DFT results

Task: estimate the PBEsol result for AlFeSi2 (Cmcm).
Answer: density of electronic states g(E) within roughly 0.2 eV on either side of the Fermi level 0.369 states/eV per atom

Task: estimate the vdW-DF-cx result for CuPd3La2Si4 (P-4m2) (remark: doubtful).
Answer: density of electronic states g(E) within roughly 0.2 eV on either side of the Fermi level 0.480 states/eV per atom

Q: What does r2SCAN give for Pd4Ag2MgZn (P4/mmm)?
A: The density of electronic states g(E) within roughly 0.2 eV on either side of the Fermi level is 0.251 states/eV per atom, the VRH shear modulus G is 39.86 GPa, the Young's modulus (Voigt–Reuss–Hill average) is 108.8 GPa, the elastic constant C11 is 189.4 GPa, the elastic constant C12 is 84.42 GPa and the elastic constant C13 is 126.8 GPa.

Q: What does PBEsol give for ZnAu2Mg3 (Cmmm) (-3% uniaxial strain along [010]) (remark: doubtful: the k-mesh, or the interpolation on it, may be too coarse)?
A: The density of electronic states g(E) within roughly 0.2 eV on either side of the Fermi level is 0.265 states/eV per atom.

Task: estimate the PBEsol result for W (Pm-3n) (+2% uniaxial strain along [111]) (remark: doubtful: the average over energy may be far from the value at the Fermi level itself, and can even change the other way).
Answer: density of electronic states g(E) within roughly 0.2 eV on either side of the Fermi level 0.370 states/eV per atom

Q: What does HSE06 give for MgBa5 (P-62m)?
A: The density of electronic states g(E) within roughly 0.2 eV on either side of the Fermi level is 1.058 states/eV per atom, the VRH shear modulus G is 2.54 GPa, the Young's modulus (Voigt–Reuss–Hill average) is 6.92 GPa, the total energy with respect to the C2/m structure is 63.30 meV/atom and the Poisson's ratio (Hill) is 0.363.

Experiment gives unstrained AlMn (τ, P4/mmm) an ordered moment of 1.94 μB (for Mn).
Q: What does PBEsol give for AlMn (Pm-3m) (+1.5% uniaxial strain along [111], other dimensions held)?
A: The density of electronic states g(E) within roughly 0.2 eV on either side of the Fermi level is 1.058 states/eV per atom, the mean Fermi velocity ⟨vF⟩ is 2.595 10⁵ m/s, the DOS spin polarization near EF is -82.42 %, the maximum local spin moment is 1.860 Bohr magnetons, the strain energy per atom is 2.526 meV/atom and the applied uniaxial stress (σ > 0 for tension) is 4.490 GPa.

Q: What does HSE06 give for InTi2N (R3m)?
A: The density of electronic states g(E) within roughly 0.2 eV on either side of the Fermi level is 0.372 states/eV per atom and the mean Fermi velocity ⟨vF⟩ is 4.859 10⁵ m/s.

Q: What does LDA+SOC give for Ru3Ti5 (Im-3m)?
A: The density of electronic states g(E) within roughly 0.2 eV on either side of the Fermi level is 1.139 states/eV per atom and the maximum local spin moment is 0.001 Bohr magnetons.

Task: estimate the HSE06 result for Ni2PdRuB2 (Fmm2) (remark: doubtful: the average over energy may be far from the value at the Fermi level itself, and can even change the other way).
Answer: density of electronic states g(E) within roughly 0.2 eV on either side of the Fermi level 0.302 states/eV per atom

Q: What does SCAN+rVV10 give for FeRuP2 (P2_1/m)?
A: The density of electronic states g(E) within roughly 0.2 eV on either side of the Fermi level is 0.294 states/eV per atom, the DOS spin polarization near EF is -11.08 % and the maximum local spin moment is 0.606 Bohr magnetons.

Task: estimate the LAK result for FeMn3Ti4 (P4/mmm).
Answer: density of electronic states g(E) within roughly 0.2 eV on either side of the Fermi level 0.996 states/eV per atom

Q: What does r2SCAN give for Ti2SiGe (C2/m) (+1% biaxial strain in the (100) plane, other dimensions held)?
A: The density of electronic states g(E) within roughly 0.2 eV on either side of the Fermi level is 0.527 states/eV per atom.

Q: What does r2SCAN give for Al4CuPt3 (Pmmm)?
A: The density of electronic states g(E) within roughly 0.2 eV on either side of the Fermi level is 0.264 states/eV per atom.

Q: What does SCAN give for Mo2Re4NbTa (P-4m2)?
A: The density of electronic states g(E) within roughly 0.2 eV on either side of the Fermi level is 0.790 states/eV per atom.

Q: What does OFR2 give for Cu2YAl (Fm-3m)?
A: The density of electronic states g(E) within roughly 0.2 eV on either side of the Fermi level is 0.374 states/eV per atom and the mean Fermi velocity ⟨vF⟩ is 6.249 10⁵ m/s.

Task: estimate the PBEsol result for In2Au4Mg (I4/mmm).
Answer: density of electronic states g(E) within roughly 0.2 eV on either side of the Fermi level 0.287 states/eV per atom

Task: estimate the HSE06 result for Ni3HfSi4 (Pm) (-4.5% biaxial strain in the (010) plane, other dimensions held).
Answer: density of electronic states g(E) within roughly 0.2 eV on either side of the Fermi level 0.261 states/eV per atom

Q: What does PBEsol give for NbNi7 (Fm-3m) (remark: doubtful)?
A: The density of electronic states g(E) within roughly 0.2 eV on either side of the Fermi level is 1.236 states/eV per atom.

Q: What does HSE06 give for Mn2PdGaN (P4/mmm) (on the lattice of FePdMn2N)?
A: The density of electronic states g(E) within roughly 0.2 eV on either side of the Fermi level is 0.261 states/eV per atom, the DOS spin polarization near EF is -36.96 % and the maximum local spin moment is 3.574 Bohr magnetons.

Q: What does PBEsol+SOC give for Ti3FeTe6 (R-3)?
A: The density of electronic states g(E) within roughly 0.2 eV on either side of the Fermi level is 0.737 states/eV per atom.

Q: What does MN12-L give for Hg2Au4Y (I4/mmm)?
A: The density of electronic states g(E) within roughly 0.2 eV on either side of the Fermi level is 0.396 states/eV per atom.

Task: estimate the v2-sregTM result for TiZrTe4 (P2/m) (+1% uniaxial strain along [001]).
Answer: density of electronic states g(E) within roughly 0.2 eV on either side of the Fermi level 0.336 states/eV per atom

In the lab, Sn2Fe3 (R-3m) shows an ordered moment of 2.02 μB (rhombohedral, for Fe, 4.2 K).
Q: What does mBEEF give for Sn2Fe3 (R-3m)?
A: The density of electronic states g(E) within roughly 0.2 eV on either side of the Fermi level is 0.425 states/eV per atom, the DOS spin polarization near EF is -1.81 % and the maximum local spin moment is 2.390 Bohr magnetons.